Relaxed structures from a DFT study of MoF6 adsorbed on bare monoclinic HfO2(001)

They can include metastable forms and reference structures, such as a clean host or a free molecule. Learned potentials proposed many of the starting structures, and made any amorphous part.

A slab (F6Hf32MoO64), relaxed in r2SCAN+rVV10 with the first 24 atoms held:
103
Lattice="10.179 0 0 0 10.3684 0 0 0 31" pbc="T T F"
O 4.043 3.686 5
O 9.132 3.686 5
O 4.043 8.87 5
O 9.132 8.87 5
O 1.29 1.035 5.263
O 6.38 1.035 5.263
O 1.29 6.219 5.263
O 6.38 6.219 5.263
Hf 2.806 4.949 5.895
Hf 7.896 4.949 5.895
Hf 2.806 10.133 5.895
Hf 7.896 10.133 5.895
Hf 0.106 2.399 6.099
Hf 5.196 2.399 6.099
Hf 0.106 7.583 6.099
Hf 5.196 7.583 6.099
O 1.55 3.67 6.667
O 6.64 3.67 6.667
O 1.55 8.854 6.667
O 6.64 8.854 6.667
O 3.633 1.3 6.998
O 8.723 1.3 6.998
O 3.633 6.484 6.998
O 8.723 6.484 6.998
O 3.924 3.968 7.591
O 9.015 3.961 7.59
O 3.927 9.147 7.599
O 9.015 9.155 7.576
O 0.876 1.6 7.987
O 5.968 1.582 7.997
O 0.876 6.779 7.973
O 5.974 6.77 7.966
Hf 2.465 2.813 8.472
Hf 7.55 2.817 8.475
Hf 2.464 7.991 8.473
Hf 7.564 7.984 8.46
Hf 4.753 0.221 8.835
Hf 9.826 0.24 8.815
Hf 4.737 5.436 8.807
Hf 9.848 5.411 8.812
O 1.228 4.156 9.309
O 6.298 4.174 9.3
O 6.283 9.289 9.349
O 1.24 9.374 9.284
O 3.2 1.312 9.738
O 8.274 1.316 9.732
O 3.186 6.482 9.7
O 8.302 6.494 9.712
O 8.692 9.046 10.136
O 3.582 3.854 10.205
O 8.647 3.852 10.194
O 3.607 9.044 10.215
O 0.502 6.211 10.604
O 5.587 6.259 10.619
O 0.453 1.017 10.658
O 5.541 0.986 10.68
Hf 7.115 4.945 11.098
Hf 2.067 4.991 11.111
Hf 2.056 10.145 11.096
Hf 7.138 10.089 11.133
Hf 9.476 7.601 11.417
Hf 4.311 2.371 11.469
Hf 9.36 2.353 11.483
Hf 4.412 7.625 11.515
O 5.853 3.617 11.945
O 0.911 8.74 11.903
O 0.679 3.738 11.976
O 5.921 8.868 12.183
O 7.967 6.446 12.316
O 2.931 6.476 12.309
O 7.874 1.187 12.358
O 2.73 1.315 12.365
O 8.388 9.008 12.735
O 3.088 3.943 12.882
O 8.192 3.869 12.868
O 3.179 9.17 12.933
O 0.202 6.726 13.242
O 0.036 1.579 13.294
O 5.103 1.552 13.333
O 5.342 6.674 13.256
Hf 6.622 2.795 13.849
Hf 1.466 2.885 13.782
Hf 7.029 7.702 13.789
Hf 1.649 8.013 13.842
Hf 9.224 5.292 13.93
Hf 4.01 5.42 13.997
Hf 8.957 0.187 14.069
Hf 3.636 0.472 14.094
O 0.42 9.395 14.57
O 5.441 4.146 14.7
O 0.41 4.172 14.797
O 7.822 1.631 14.921
O 7.961 6.377 14.929
O 2.745 6.613 14.905
O 2.539 1.74 15.003
F 7.616 9.234 15.093
F 5.186 0.036 15.528
O 5.477 7.963 15.525
F 3.076 9.25 15.576
Mo 4.699 8.878 16.752
F 3.651 7.656 17.551
F 4.084 10.364 17.686
F 6.1 8.839 17.894

A slab (F6Hf32MoO64), relaxed in r2SCAN+rVV10 with the first 24 atoms held:
103
Lattice="10.179 0 0 0 10.3684 0 0 0 31" pbc="T T F"
O 4.043 3.686 5
O 9.132 3.686 5
O 4.043 8.87 5
O 9.132 8.87 5
O 1.29 1.035 5.263
O 6.38 1.035 5.263
O 1.29 6.219 5.263
O 6.38 6.219 5.263
Hf 2.806 4.949 5.895
Hf 7.896 4.949 5.895
Hf 2.806 10.133 5.895
Hf 7.896 10.133 5.895
Hf 0.106 2.399 6.099
Hf 5.196 2.399 6.099
Hf 0.106 7.583 6.099
Hf 5.196 7.583 6.099
O 1.55 3.67 6.667
O 6.64 3.67 6.667
O 1.55 8.854 6.667
O 6.64 8.854 6.667
O 3.633 1.3 6.998
O 8.723 1.3 6.998
O 3.633 6.484 6.998
O 8.723 6.484 6.998
O 3.925 3.961 7.591
O 9.013 3.968 7.593
O 9.017 9.147 7.595
O 3.926 9.154 7.575
O 0.878 1.584 7.997
O 5.966 1.599 7.987
O 0.884 6.77 7.967
O 5.966 6.778 7.974
Hf 2.461 2.817 8.474
Hf 7.554 2.812 8.473
Hf 2.476 7.983 8.459
Hf 7.555 7.99 8.471
Hf 4.737 0.238 8.815
Hf 9.841 0.22 8.832
Hf 4.758 5.411 8.813
Hf 9.828 5.435 8.808
O 1.21 4.172 9.302
O 6.317 4.155 9.31
O 1.196 9.293 9.343
O 6.326 9.369 9.286
O 3.182 1.314 9.733
O 8.287 1.31 9.74
O 3.212 6.491 9.711
O 8.277 6.48 9.7
O 3.603 9.044 10.133
O 8.671 3.849 10.208
O 3.557 3.85 10.195
O 8.697 9.041 10.201
O 5.593 6.212 10.606
O 0.496 6.255 10.622
O 0.448 0.985 10.681
O 5.54 1.017 10.66
Hf 2.025 4.943 11.1
Hf 7.157 4.99 11.112
Hf 2.05 10.092 11.126
Hf 7.149 10.143 11.093
Hf 4.395 7.606 11.419
Hf 4.271 2.353 11.483
Hf 9.398 2.367 11.473
Hf 9.494 7.625 11.509
O 0.762 3.61 11.946
O 5.994 8.751 11.912
O 5.766 3.739 11.976
O 0.83 8.865 12.168
O 2.879 6.453 12.313
O 8.02 6.474 12.308
O 2.778 1.193 12.359
O 7.811 1.319 12.369
O 3.297 9.013 12.726
O 3.097 3.882 12.871
O 8.173 3.944 12.885
O 8.263 9.177 12.894
O 0.018 1.531 13.347
O 5.118 1.583 13.298
O 0.25 6.679 13.26
O 5.293 6.739 13.253
Hf 1.529 2.795 13.849
Hf 6.545 2.894 13.785
Hf 1.935 7.708 13.76
Hf 4.127 5.309 13.936
Hf 6.745 8.033 13.858
Hf 9.093 5.424 13.997
Hf 3.856 0.195 14.068
Hf 8.704 0.47 14.092
O 5.478 9.396 14.577
O 0.345 4.143 14.699
O 5.484 4.177 14.801
O 2.731 1.642 14.928
O 2.859 6.401 14.929
O 7.815 6.599 14.902
O 7.619 1.749 15.004
F 2.437 9.268 15.054
F 0.306 8.036 15.438
F 8.155 9.258 15.48
F 0.018 0.179 15.701
Mo 9.793 9.054 16.916
F 8.977 7.567 17.546
O 1.008 9.108 17.794
F 8.776 10.228 17.86

A slab (F6Hf32MoO64), relaxed in r2SCAN+rVV10 with the first 24 atoms held:
103
Lattice="10.179 0 0 0 10.3684 0 0 0 31" pbc="T T F"
O 4.043 3.686 5
O 9.132 3.686 5
O 4.043 8.87 5
O 9.132 8.87 5
O 1.29 1.035 5.263
O 6.38 1.035 5.263
O 1.29 6.219 5.263
O 6.38 6.219 5.263
Hf 2.806 4.949 5.895
Hf 7.896 4.949 5.895
Hf 2.806 10.133 5.895
Hf 7.896 10.133 5.895
Hf 0.106 2.399 6.099
Hf 5.196 2.399 6.099
Hf 0.106 7.583 6.099
Hf 5.196 7.583 6.099
O 1.55 3.67 6.667
O 6.64 3.67 6.667
O 1.55 8.854 6.667
O 6.64 8.854 6.667
O 3.633 1.3 6.998
O 8.723 1.3 6.998
O 3.633 6.484 6.998
O 8.723 6.484 6.998
O 3.935 3.967 7.568
O 9.017 3.962 7.59
O 9.015 9.149 7.588
O 3.922 9.154 7.593
O 0.878 1.589 7.973
O 5.954 1.608 7.994
O 0.873 6.78 7.995
O 5.961 6.792 7.995
Hf 2.485 2.795 8.451
Hf 7.558 2.812 8.479
Hf 2.457 8.003 8.471
Hf 7.556 7.998 8.472
Hf 4.738 0.239 8.821
Hf 9.835 0.238 8.807
Hf 4.752 5.41 8.813
Hf 9.843 5.406 8.826
O 1.238 4.155 9.282
O 6.344 4.2 9.287
O 1.212 9.347 9.307
O 6.314 9.359 9.298
O 3.188 1.296 9.706
O 8.27 1.282 9.715
O 3.177 6.492 9.737
O 8.272 6.483 9.739
O 3.636 3.848 10.127
O 8.707 3.854 10.191
O 3.549 9.027 10.198
O 8.652 9.009 10.196
O 0.484 1.028 10.617
O 5.571 1.019 10.651
O 0.429 6.153 10.68
O 5.506 6.165 10.678
Hf 2.079 4.921 11.082
Hf 7.17 4.997 11.119
Hf 2.031 10.143 11.114
Hf 7.153 10.16 11.076
Hf 9.526 2.444 11.481
Hf 4.424 2.468 11.464
Hf 4.219 7.511 11.468
Hf 9.344 7.503 11.496
O 6.086 3.546 11.935
O 5.775 8.856 11.926
O 0.934 3.569 11.966
O 0.683 8.85 11.97
O 2.961 1.254 12.307
O 7.976 1.309 12.331
O 2.693 6.423 12.375
O 7.737 6.536 12.371
O 3.299 3.926 12.735
O 8.457 3.893 12.896
O 3.073 9.056 12.873
O 8.174 9.115 12.872
O 0.283 1.495 13.268
O 0 6.686 13.312
O 5.029 6.747 13.3
O 5.297 1.633 13.363
Hf 6.545 8.01 13.648
Hf 7.015 2.617 13.741
Hf 1.965 2.622 13.825
Hf 1.442 8.021 13.811
Hf 4.098 0.143 13.928
Hf 9.198 0.173 13.971
Hf 3.659 5.518 14.15
Hf 9.476 5.104 14.314
F 5.692 4.283 14.426
O 0.706 3.922 14.658
O 5.528 9.317 14.674
O 0.303 9.286 14.783
O 2.777 1.122 14.916
O 7.926 1.309 14.924
O 2.442 6.777 14.963
F 3.192 3.812 15.204
O 7.052 6.571 15.173
O 7.822 4.029 15.481
F 4.81 5.905 15.978
F 9.458 6.022 16.015
Mo 6.648 5.16 16.163
F 5.64 3.841 16.991
F 7.229 5.758 17.762

A slab (F6Hf32MoO64), relaxed in r2SCAN+rVV10 with the first 24 atoms held:
103
Lattice="10.179 0 0 0 10.3684 0 0 0 31" pbc="T T F"
O 4.043 3.686 5
O 9.132 3.686 5
O 4.043 8.87 5
O 9.132 8.87 5
O 1.29 1.035 5.263
O 6.38 1.035 5.263
O 1.29 6.219 5.263
O 6.38 6.219 5.263
Hf 2.806 4.949 5.895
Hf 7.896 4.949 5.895
Hf 2.806 10.133 5.895
Hf 7.896 10.133 5.895
Hf 0.106 2.399 6.099
Hf 5.196 2.399 6.099
Hf 0.106 7.583 6.099
Hf 5.196 7.583 6.099
O 1.55 3.67 6.667
O 6.64 3.67 6.667
O 1.55 8.854 6.667
O 6.64 8.854 6.667
O 3.633 1.3 6.998
O 8.723 1.3 6.998
O 3.633 6.484 6.998
O 8.723 6.484 6.998
O 3.924 3.974 7.603
O 9.013 3.964 7.6
O 3.924 9.142 7.589
O 9.008 9.149 7.588
O 0.875 1.594 7.982
O 5.979 1.575 7.972
O 0.882 6.774 7.979
O 5.977 6.76 7.969
Hf 2.463 2.81 8.471
Hf 7.545 2.814 8.473
Hf 2.457 8.006 8.482
Hf 7.566 7.971 8.469
Hf 4.756 0.222 8.809
Hf 9.821 0.24 8.815
Hf 4.742 5.437 8.822
Hf 9.851 5.415 8.819
O 1.217 4.14 9.332
O 6.299 4.167 9.315
O 1.208 9.357 9.312
O 6.271 9.266 9.358
O 3.209 1.298 9.687
O 8.25 1.304 9.723
O 3.217 6.512 9.714
O 8.32 6.489 9.699
O 3.579 3.849 10.224
O 8.655 3.841 10.213
O 8.68 9.046 10.178
O 3.581 9.057 10.197
O 0.426 1.029 10.637
O 5.554 1.016 10.623
O 0.525 6.215 10.633
O 5.618 6.275 10.652
Hf 2.05 4.932 11.14
Hf 7.116 4.927 11.114
Hf 7.117 10.11 11.11
Hf 2.062 10.211 11.107
Hf 4.29 2.341 11.482
Hf 9.363 2.354 11.488
Hf 4.344 7.615 11.478
Hf 9.529 7.628 11.455
O 5.837 3.628 11.987
O 0.699 3.681 12.038
O 0.888 8.864 12.008
O 2.63 1.446 12.21
O 5.749 9.044 12.201
O 7.909 1.167 12.336
O 2.979 6.37 12.289
O 8.048 6.396 12.284
O 8.314 8.981 12.807
O 8.191 3.842 12.911
O 3.256 9.064 12.902
O 3.102 3.892 12.963
O 5.21 1.425 13.258
O 0.038 1.53 13.332
O 0.248 6.805 13.27
O 5.3 6.752 13.327
Hf 1.567 2.738 13.788
Hf 7.044 7.619 13.802
Hf 6.569 2.827 13.868
Hf 9.309 5.29 13.892
Hf 1.618 8.163 13.948
Hf 3.939 5.467 14.018
Hf 4.726 10.023 14.024
Hf 8.902 0.23 14.055
O 2.945 1.12 14.64
O 5.37 4.147 14.712
O 0.55 4.197 14.652
O 0.239 9.389 14.698
O 6.323 9.161 14.793
O 7.739 1.577 14.929
O 8.049 6.363 14.944
O 2.695 6.691 14.894
F 3.2 9.316 15.488
F 4.877 0.735 15.915
F 1.551 2.355 16.002
Mo 2.924 0.929 16.416
F 1.362 0.158 16.916
F 3.547 2.392 17.287
F 3.619 10.281 17.785
